Task: estimate the LDA result for a 4-layer stack of GaS in AbbA BccB CaaC AccA stacking (sites lettered from the bottom, anions in capitals) (remark: not checked against measurements).
Answer: site-averaged electrostatic potential difference φ_2 − φ_1 (layers indexed bottom to top) -17.8 mV, site-averaged electrostatic potential difference φ_3 − φ_2 (layers indexed bottom to top) -23.2 mV and site-averaged electrostatic potential difference φ_4 − φ_3 (layers indexed bottom to top) -5.5 mV